First-principles data

We ran r2SCAN on AgIn2Au6 [C2/m] and found that its density of states within about 0.2 eV of the Fermi energy is 0.243 states/eV per atom.

When Al4Pd5Y [P4/mmm] (uniaxial [100] strain of +1.5%, laterally clamped) is calculated with SCAN+rVV10 (remark: doubtful), the density of states within about 0.2 eV of the Fermi energy is 0.368 states/eV per atom.